BePb2Zn2Te5 (space group R3m); HISS; atomic volume: 32.9 Å3/atom
BeHgS2 (space group Pmn21); r2SCAN meta-GGA; me*: 0.24 m_e
Ca4Zr3O10 (space group I4/mmm); HSE06 hybrid DFT (remark: without LO-TO splitting); maximum zone-center phonon frequency (no LO-TO splitting): 806 cm^-1
Rb2SnH6 (space group P-3m1); r2SCAN+SOC; me*: 0.40 m_e